DFT results

Calculations on an O atom (bonded to 2 In and 2 Zn; 3.00 Å from the defect) at an O vacancy holding one H (charge -1; as H on metal; the missing O was bonded to 1 In, 1 Ga and 1 Zn; nearest metals Zn at 1.7 Å, Ga at 1.7 Å, In at 2.3 Å, In at 2.8 Å and Zn at 3.2 Å) in amorphous In-Ga-Zn oxide (In:Ga:Zn = 2:1:3) with LAK on r2SCAN geometries (remark: such values missed their lab check; a learned potential made the glass; it may ionize in a larger cell; metals trap two of the electrons, and in HSE06 such forms are almost never as stable as charge +1) yield a ¹⁷O quadrupole coupling C_Q (eQV_zz/h) of -2.87 MHz.